Simulation summary

| Crystal | System | Functional | Remark | Isotropic ³¹P hyperfine coupling constant [MHz] | ³¹P anisotropic hyperfine coupling constant b (A∥ = a + 2b) [MHz] |
|---|---|---|---|---|---|
| zinc-blende GaP | Ge_P, charge 0, spin 1/2, about C1 symmetry, nucleus: P with 4 Ga at 2.35 to 2.37 Å, 3.83 Å from the atom with the most spin | PBEsol on HSE06 geometries | sensitive to the k-mesh; the isotropic part lacks core polarization; in a test radical the isotropic part was over 25% off the all-electron value | 11.6 | 10.4 |